Simulation summary

1. Cd7LiO32PdRh15 (space group Cm), gap: HSE06, wavelength: 589, thickness: 500: r²SCAN with independent particles and HSE06's gap, at long wavelengths long-wave refractive index by independent particles 2.62, long-wave birefringence by independent particles 0.051
2. BrCl4Cs3Mg (space group I4/mcm), gap: HSE06, wavelength: 589, thickness: 500: r²SCAN+rVV10 with independent particles and HSE06's gap, at long wavelengths long-wave refractive index by independent particles 1.64, long-wave birefringence by independent particles 0.003
3. ilmenite BiNaO3 (space group R-3), gap: HSE06, wavelength: 589, thickness: 500: r²SCAN with independent particles and HSE06's gap, at long wavelengths long-wave refractive index by independent particles 2.01, long-wave birefringence by independent particles 0.094